Computed values

With MACE-MPA-0 (machine-learned potential), we obtain for In2Ag2TeSe3 (Fmm2, No. 42) a volume per atom of 31 A^3/atom.
With DFT-PBE, we obtain for alpha-LiFeO2-type InLiO2 (+2.4% biaxial strain in the (001) plane, other dimensions held) a computed lowest direct bandgap of 2.135 eV.
With RPBE, we obtain for PbTe (Cmcm, No. 63) (remark: doubtful: it includes the strain energy of another functional's geometry) an energy relative to the rock-salt phase of 37.96 meV/atom.
Calculations on W6TaTi (Pmmm, No. 47) (+0.8% biaxial strain in the (001) plane) with EAM (force field) yield a volume per atom of 16 A^3/atom.
Calculations on WAs2 (I4/mmm, No. 139) with DFT (LDA) yield a computed VBM–CBM gap of 0.0 eV.
Calculations on Bi3Sb5 (R3m, No. 160) with DFT-PBE yield a volume per atom of 34 A^3/atom.
With revPBE+D3, we obtain for CaSr2O3 (P-3m1, No. 164) (-1.2% biaxial strain in the (0001) plane) a lowest zone-centre optic mode frequency (negative when imaginary) of 102.2 cm^-1.
Calculations on SnCSi6 (P-42m) (-1.5% biaxial strain in the (001) plane) with DFT-PBE yield an elastic strain energy of 4.479 meV/atom and an average in-plane stress (tensile positive) of -2.483 GPa.
Calculations on W2SO9 (Cmmm, No. 65) (at 1.5 GPa) with SevenNet-l3i5 (machine-learned potential) yield a volume per atom of 14 A^3/atom.
With DFT-PBE, we obtain for a 2D sheet of NiSb2Te4 (+2% biaxial strain in its plane) a work function Φ of 4.3 eV.
With RPBE, we obtain for kesterite-type SnZnCu2S4 a computed lowest direct bandgap of 0.148 eV.
With DFT-PBEsol, we obtain for Zr4Ti3N7 (C2/m) (+1% biaxial strain in the (001) plane) a volume per atom of 11 A^3/atom.